DFT results

r2SCAN meta-GGA gives a (110)-oriented surface of CsTlClI [P4mm, No. 99] (13.7 Å film) a calculated lowest direct band-gap energy E_dir of 3.337 eV. Experiment gives TlInSe2 (I4/mcm) a smallest direct gap of 1.36 eV (TlSe type, single crystal, forbidden direct transition, extrapolated to zero pressure, optical absorption). DFT-LDA predicts that TlInSe₂ [I4/mcm, No. 140] has a calculated lowest direct band-gap energy E_dir of 0.156 eV.